First-principles data

Within SOGGA11, a neutral H<sub>i</sub> center in BaMnPF [P4/nmm, tetragonal] (32-atom cell, from the pure elements) (remark: doubtful: it includes the strain energy of another functional's geometry) is found to have a defect formation energy of 0.66 eV.
a (11-20)-oriented CoNiCu<sub>2</sub> surface [R-3m, rhombohedral] (7.4 Å film) was studied in HISS (remark: doubtful: the cells may be in different spin or electronic states, so their differences needn't come from the stated change), where its E<sub>vac</sub> − E<sub>F</sub> equals 4.25 eV.
Within DFT-r2SCAN, a neutral Fe<sub>Ge</sub> center in Ti<sub>6</sub>FeGe<sub>2</sub> [P-62m, hexagonal] (27-atom cell) (remark: doubtful: the cell isn't fully relaxed) is found to have a density of states within about 0.4 eV of the Fermi energy of 1.026 states/eV per atom, a spin polarization ratio near the Fermi energy of 2.18 %, a total magnetization of the cell of 3.31 Bohr magnetons and a maximum local spin moment of 2.814 Bohr magnetons.
Ga5AlNP5 [Pm] was studied in r²SCAN+D3(BJ), where its calculated largest eigenvalue gap in the neighborhood of the Fermi level equals 0.610 eV and its calculated ε(lowest unoccupied) − ε(highest occupied) equals 0.610 eV.
Within DFT-HSE06, GeGa<sub>4</sub>Se<sub>7</sub> [Pc, monoclinic] is found to have a calculated largest eigenvalue gap in the neighborhood of the Fermi level of 2.501 eV and a calculated ε(lowest unoccupied) − ε(highest occupied) of 2.501 eV.
The (110) surface of Cs5F4Cl [C2/m] (8.1 Å film) was studied in DFT-HSE06, where its electron affinity χ equals 0.72 eV.
a (010)-oriented InTeS surface [P2<sub>1</sub>/c, monoclinic] (10.4 Å film) was studied in MS-B86bl (remark: doubtful: it includes the strain energy of another functional's geometry), where its surface energy equals 0.08 J/m².
S substituting for Br in hexagonal LaBr3 [P63/m] (1 in 18) was studied in DFT-r2SCAN, where its lattice parameter a equals 8.039 Å, its cell length c equals 4.509 Å, its average bond length at the dopant site (3 nearest neighbors) equals 2.998 Å and its relative change in volume per atom equals -0.498 %.
NaLiS2 [I-4m2] was studied in DFT-HSE06 (remark: doubtful), where its direction-averaged hole mass m<sub>h</sub> (harmonic mean) equals 0.916 m₀.
Within N12, Ti8Si [I4/mmm] (remark: doubtful: it includes the strain energy of another functional's geometry) is found to have a formation energy of -0.25 eV atom⁻¹.
Cr<sub>6</sub>GaGe [Pm-3, cubic] was studied in N12, where its density of states within about 0.4 eV of the Fermi energy equals 0.762 states/eV per atom.
a (100)-oriented Fr<sub>2</sub>MoOCl<sub>5</sub> surface [I4mm, tetragonal] (7.3 Å film) was studied in BEEF-vdW (remark: doubtful: it includes the strain energy of another functional's geometry), where its surface energy equals 0.16 J/m².